Simulation summary

O-vacancy defect in a-In-Ga-Zn-O of metal composition In:Ga:Zn = 3:2:1 (atomic), over 32 sampled electron-trap-capable sites, E$_C$ − E$_F$ = 0 eV by DD-PBE0 (remark: a learned potential made the glass; not checked against measurements) → percentage of sites whose stable charge state is 0 66 %, percentage of sites whose stable charge state is +2 34 %
reaction SiI3CH3* → SiI2CH3* + I* on Si-terminated ZrSi2(021) (axes c < a < b) by harmonic transition-state theory on optB88-vdW//rev-vdW-DF2 (remark: the same calculation in rev-vdW-DF2 missed its lab check on barriers) → log10 of the forward rate coefficient in s⁻¹ at 200 °C 11.5, log10 of the forward rate coefficient in s⁻¹ at 300 °C 11.7, log10 of the forward rate coefficient in s⁻¹ at 400 °C 11.9, log10 of the reverse rate constant in s⁻¹ at 300 °C, per site at unit coverages -3.3, log10 γ at 300 °C, γ = reaction probability per gas-surface collision 0.0
gas-phase dissociative electron attachment e⁻ + ZnMe2(NH3) → ZnMe(NH3)⁻ (as loosely held pieces) + CH3 by CCSD(T)//ωB97X-D3(BJ) (remark: not checked against measurements) → thermodynamic energy threshold E$_{thr}$ at 0 K 2.46 eV
non-crystalline Ga-Zn oxide of metal composition Ga:Zn = 1:5, Zn atom (with a share of the trapped electrons; neighbours O at 1.94, 1.95 and 1.99 Å; nearest metal Zn at 2.58 Å; 2.07 Å from the defect) at an O vacancy (charge 0; the missing O was bonded to 4 Zn; nearest metals Zn at 1.5 Å, Zn at 1.7 Å, Zn at 2.0 Å, Zn at 2.1 Å and Zn at 2.8 Å) by LAK ΔSCF on r²SCAN geometries (remark: not checked against measurements; a learned potential made the glass) → core-electron binding energy shift ΔCEBE of Zn 2p from the Zn mean in the defect-free film 0.44 eV
the gas-phase dissociative electron attachment e⁻ + NbO(NH2)2 → NbO(NH2)⁻ + NH2 by PBE0-D3(BJ)//ωB97X-D3(BJ) (remark: not checked against measurements; a ground state's spin is unsure) → thermodynamic energy threshold E$_{thr}$ at 0 K 3.42 eV
amorphous In-Ga-Zn-O (In:Ga:Zn = 1:2:1), O atom (bonded to 3 Ga; 3.50 Å from the defect) at interstitial H (charge +1; as a hydroxyl; nearest metals Zn at 2.4 Å, Ga at 2.4 Å, In at 2.4 Å, Ga at 2.8 Å and In at 2.8 Å) by HSE06 on r²SCAN geometries (remark: such values missed their lab check; a learned potential made the glass) → ¹⁷O quadrupolar coupling constant C_Q 5.84 MHz
InGaZnO$_4$ (amorphous, low density, 5.24 g/cm³), In atom (bonded to 5 O at 2.07 to 2.26 Å), melt-quench model no. 6, without defects by HSE06 on r²SCAN geometries (remark: such values missed their lab check, which had only other elements; a learned potential made the glass) → C_Q(¹¹⁵In) 97 MHz
Si substituting for Ga at the 180° domain wall on (21$\bar{3}$0) in wurtzite GaN, IDB* domain wall, kink-to-kink distance 2½ cells, step carried by the kinks already present, charge state q = +1, planar defect density of 1 per 87 Å² of wall by LDA on r²SCAN+rVV10 geometries (remark: not checked against measurements; uncorrected for its images' field, which can attract the wall) → binding energy between defect and domain wall, E$_b$ > 0 for attraction 0.185 eV, magnitude of the defect energy difference between the two domains 0.000 eV